Computed values

With r²SCAN on HSE06 geometries, we obtain for a H–Be defect pair (H_{i}–Be_{Ga}) in monoclinic gallium oxide (charge +1, spin 1/2, on the Ga site with 4 O at a mean 1.84 Å, about C1 symmetry, nucleus: O with 3 Ga at 1.87 to 1.99 Å, 2.41 Å from the atom with the most spin) a nuclear quadrupole coupling constant of ¹⁷O of 0.94 MHz and a Voronoi spin population of the atom of 0.251 electrons.